Q: What does DFT-LDA give for the (001) surface of fcc Al (t_film = 6.0 Å)?
A: The surface energy is 1.14 J/m2.
When Al (Fm-3m) is measured, the mean surface energy is 0.98 J/m² (solid-vapor surface).

Task: estimate the SevenNet-0 (machine-learned potential) result for the (10-10) surface of CoPt2Ni3 (P-3m1, #164) (t_film = 9.1 Å).
Answer: surface energy 1.66 J/m2

Q: What does r²SCAN give for the (110) surface of MgW4Ir5 (P4/mmm, #123) (t_film = 5.9 Å)?
A: The surface energy is 3.26 J/m2.

Q: What does r2SCAN+SOC give for the (11-20) surface of InSnBi (P3m1) (3.4 Å film) (remark: doubtful: it includes the strain energy of another functional's geometry)?
A: The surface energy is 0.31 J/m2.

Q: What does r²SCAN give for the (010) surface of AgHgSI (P212121, #19) (t_film = 7.6 Å)?
A: The surface energy is 0.13 J/m2.

Task: estimate the r²SCAN result for the (100) surface of LaCuAlSi2 (I-4m2, #119) (t_film = 8.1 Å).
Answer: surface energy 1.09 J/m2

Task: estimate the GGA-PBEsol result for the (001) surface of MgHf5Ir6 (Immm, #71) (t_film = 6.5 Å).
Answer: surface energy 2.21 J/m2

Task: estimate the optPBE-vdW result for the (11-20) surface of LiCeCu2P2 (P-3m1, #164) (t_film = 7.9 Å) (remark: doubtful: it includes the strain energy of another functional's geometry).
Answer: surface energy 1.17 J/m2

Task: estimate the GGA-PBEsol result for the (10-10) surface of La3Au2Ag3 (P-62m, #189) (t_film = 12.9 Å).
Answer: surface energy 1.19 J/m2

Task: estimate the HSE result for the (100) surface of TaNb6Mo2 (C2/m) (14.6 Å film) (remark: doubtful: it includes the strain energy of another functional's geometry).
Answer: surface energy 3.01 J/m2

Task: estimate the DFT-LDA result for the (100) surface of In2PSb (C2) (4.4 Å film) (remark: doubtful: it includes the strain energy of another functional's geometry).
Answer: surface energy 0.52 J/m2

Task: estimate the PBEsol+D3(BJ) result for the (100) surface of InAl4P2As3 (Imm2) (8.0 Å film) (remark: doubtful: it includes the strain energy of another functional's geometry).
Answer: surface energy 1.04 J/m2